DFT results

Crystal; Symmetry; Functional; Result
RbCuCrTe2S; P21/m; r2SCAN+rVV10; "field gradient Vzz (Rb) -4.16 ×10²¹ V/m²; field gradient's asymmetry (Rb) 0.88; quadrupole coupling size (Rb) 13.4 MHz; highest NQR line (Rb) 7.54 MHz; field gradient Vzz (Cu) -3.74 ×10²¹ V/m²; field gradient's asymmetry (Cu) 0.22"
thallium lead mercury bromide Tl2PbHgBr6; R3; r2SCAN+rVV10; "field gradient Vzz (Pb) 4.38 ×10²¹ V/m²; field gradient's asymmetry (Pb) 0.00"